crystal, space group, system, functional, result
CdTiSeO6, P-31c, -, mBJ, computed smallest direct gap 3.644 eV
Co2Pt, Cmcm, -3.6% strain applied along the [100] axis, PBEsol, computed band gap 0.00 eV